First-principles data

1. Mn adatom on a free-standing 1T-PtSe2 monolayer containing a single top-layer Se vacancy: RPBE on r2SCAN+rVV10 geometries (remark: the same calculation in r2SCAN+rVV10 missed its lab check; the top is a crossing of two electronic states) energy relative to the free atom (at the transition state for passing through) -1.78 eV, energy relative to an adatom on the pristine sheet (at the transition state for passing through) -0.35 eV
2. Mg adatom on freestanding h-BN (monolayer) with a four-atom pore, made by removing one N and its three neighbours, with all 6 rim atoms replaced by O: rev-vdW-DF2 on r2SCAN+rVV10 geometries (remark: the same calculation in r2SCAN+rVV10 missed its lab check; the saddle is unconfirmed) energy relative to the free atom (at the transition state for passing through) 0.72 eV, energy relative to an adatom on the pristine sheet (at the transition state for passing through) 0.87 eV
3. W adatom on a free-standing 1T-TiS2 monolayer containing a single top-layer S vacancy: HSE06+rVV10 on r2SCAN+rVV10 geometries (remark: the same calculation in r2SCAN+rVV10 missed its lab check; a lower path may be missing; the highest hop lies on one face, not in the crossing) energy relative to the free atom (at the transition state for passing through) -3.52 eV, energy relative to an adatom on the pristine sheet (at the transition state for passing through) 1.76 eV
4. individual Nb atom on a free-standing 1H-MoS2 monolayer in which O occupies one S site of the upper S plane: r2SCAN+rVV10 (remark: this method missed its lab check) energy relative to the free atom (at the transition state for passing through) -0.77 eV, energy relative to bulk Nb (at the transition state for passing through) 6.00 eV, energy relative to an adatom on the pristine sheet (at the transition state for passing through) 1.89 eV
5. lone In atom on a substrate-free pristine 1T-ZrS2 single layer: HSE06+rVV10 on r2SCAN+rVV10 geometries (remark: the same calculation in r2SCAN+rVV10 missed its lab check; may not be converged) energy relative to the free atom (at the transition state for passing through) 2.77 eV
6. one Ca atom on a substrate-free 1H-TaS2 single layer with an isolated S vacancy in the upper atomic plane of S: RPBE on rev-vdW-DF2 geometries (remark: the same calculation in r2SCAN+rVV10 missed its lab check) energy relative to the free atom (at the transition state for passing through) 0.65 eV, energy relative to an adatom on the pristine sheet (at the transition state for passing through) 4.83 eV
7. one Ta atom on a substrate-free 1H-MoSe2 single layer with an isolated Se vacancy in the upper atomic plane of Se: rev-vdW-DF2 on r2SCAN+rVV10 geometries (remark: the same calculation in r2SCAN+rVV10 missed its lab check; the path crosses beside the opening) energy relative to the free atom (at the transition state for passing through) -1.85 eV, energy relative to an adatom on the pristine sheet (at the transition state for passing through) 0.49 eV
8. single Nb atom on freestanding graphene with a divacancy whose 4 edge carbons each bind a single H: RPBE on r2SCAN+rVV10 geometries (remark: the same calculation in r2SCAN+rVV10 missed its lab check) energy relative to the free atom (at the transition state for passing through) -1.50 eV, energy relative to an adatom on the pristine sheet (at the transition state for passing through) -0.77 eV